Computed values

N12 gives TaRhSn in F-43m (+3% biaxial strain in the (001) plane) an energy relative to the unstrained cell of 27.15 meV/atom and a mean in-plane stress, positive in tension of 7.562 GPa.
PBEsol predicts that CaPdCuGa in R3m has a lowest optical phonon at the zone centre (negative if imaginary) of 83.02 cm⁻¹, a resistivity from phonons at 300 K (in the basal plane) of 9.492 μΩ cm, a resistivity from phonons at 300 K (along c) of 35.28 μΩ cm, an electron-phonon coupling constant λ of 0.484 and an electrons' mean free path at 300 K of 8.301 nm.
LDA predicts that SnHgS<sub>2</sub> in P3m1 (remark: doubtful: it relaxed to a cell whose proportions differ from the given one's by over 8%; without LO-TO splitting) has a highest zone-center phonon frequency of 342 cm-1.
r2SCAN gives ScAu<sub>5</sub> in P4/mmm (at the lattice parameters of YAu<sub>5</sub>) a phonon-limited resistivity at 300 K of 23.3 μΩ cm.
HSE06+D3(BJ) predicts that BiSbAlS<sub>4</sub>Br in Cm has a lowest optical phonon at the zone centre (negative if imaginary) of 55.72 cm⁻¹.
PBEsol gives LaAuCdGe<sub>2</sub> in I-4m2 a Drude plasma energy (mean over directions) of 4.873 eV, a Drude plasma energy (in the basal plane) of 3.856 eV, a Drude plasma energy (along c) of 6.441 eV, a resistivity times mean free path, ρλ (mean over directions) of 13.39 10⁻¹⁶ Ω m², a resistivity times mean free path, ρλ (in the basal plane) of 21.95 10⁻¹⁶ Ω m² and a resistivity times mean free path, ρλ (along c) of 7.524 10⁻¹⁶ Ω m².
LDA gives PdAl in P213 a formation energy of -0.96 eV/atom. As measured, PdAl (phase not stated) has a formation enthalpy of -39 kcal/mol (298 K).
PBEsol gives NaScBi2O6 in R3 (+1.5% biaxial strain in the (0001) plane) (remark: doubtful) a static dielectric constant of 23.7.
LDA gives ZnS in R3m (+4.5% biaxial strain in the (0001) plane) an energy relative to the unstrained cell of 37.56 meV/atom and a mean in-plane stress, positive in tension of 6.735 GPa.
r2SCAN gives Ag2Ga2S3Te in C2 (-1.5% biaxial strain in the (010) plane) a lowest optical phonon at the zone centre (negative if imaginary) of 24.53 cm⁻¹.
PBEsol gives K4 Na4 O1 S1 Se2 in I4mm, tetragonal a highest zone-centre vibration of the computed cell of 267.7 cm⁻¹.
HSE06 predicts that Nb<sub>3</sub>Pd<sub>2</sub> in I4/mmm (remark: without LO-TO splitting) has a highest zone-center phonon frequency of 243 cm-1.
HSE06 gives Ti<sub>2</sub>Cd in I4/mmm (at the lattice parameters of Ti<sub>2</sub>Zn) a calculated band gap of 0.00 eV.
DD-RSH-CAM gives RbCsS in F-43m a calculated band gap of 4.08 eV.
r2SCAN gives Nb<sub>5</sub>Mn in Cmmm a volume of 16.8 Å³/atom.
MACE-MPA-0 (machine-learned potential) predicts that Pt9CdIn2 in P-3m1 has a formation energy of -0.31 eV/atom.